Calculated properties

Sr0.5Pb0.5HfO3/SrZr0.5Hf0.5O3 interface on a (001) SrZr0.5Hf0.5O3 substrate; a dielectric-dependent hybrid with spin–orbit coupling; E_v(Sr0.5Pb0.5HfO3) - E_v(SrZr0.5Hf0.5O3) 1.216 eV; calculated E_g(Sr0.5Pb0.5HfO3) 4.270 eV; calculated E_g(SrZr0.5Hf0.5O3) 6.167 eV